Within transition-state theory on optB88-vdW//r2SCAN+rVV10, (cyclopentadienyl)indium adsorbed on a-HfO2 with a surface OH coverage of 6.7 per nm² (simulation cell cross-section 1.19 nm²) (remark: not checked against measurements; one patch of a glass that a learned potential made) is found to have an Arrhenius activation energy of molecular desorption at 250 °C of 0.83 eV, a decadic logarithm of the molecular desorption rate constant in s⁻¹ at 150 °C of 6.0, a decadic logarithm of the molecular desorption rate constant in s⁻¹ at 250 °C of 7.9, a decadic logarithm of the molecular desorption rate constant in s⁻¹ at 350 °C of 9.2 and a decadic logarithm of the molecular desorption rate constant in s⁻¹ at 450 °C of 10.1.